First-principles data

* Ce3SnC in Pm-3m: r²SCAN+rVV10 maximum atomic magnetic moment μ_max 0.71 μB, saturation magnetization 0.25 T, absolute spin polarisation at the Fermi level 31 %, energy by which FM order is favored over the best competing order 20 meV per magnetic atom
* Sc2Ni3Si in P6_3/mmc, #194: r²SCAN, from the optical spectrum plasma frequency of the conduction electrons 3.17 eV
* InOI in Pmmn, #59: DD-RSH-CAM with spin-orbit coupling calculated band gap 2.51 eV
* InPS4 in I-4, #82: DFT (r2SCAN) mh* along the heaviest direction 1.24 m₀, vertical energy spacing from the valence band edge to the next band below 0.57 eV, minimum same-k energy spacing from the lowest conduction band to the next near the conduction band minimum 0.34 eV, smallest separation ΔE_min to the next band for near-edge hole states 0.40 eV